Simulation summary

## monoclinic LaAg2O4 (C2/c)
r2SCAN results
conduction-band effective mass: 3.00 m_0

## orthorhombic La3GeSe2 (Immm)
r²SCAN+rVV10 results
shear modulus: 40.0 GPa
Young's modulus of elasticity: 101 GPa
Poisson's ratio ν: 0.26
ρ: 6.15 g cm⁻³
bulk modulus: 68.8 GPa
A_U: 1.5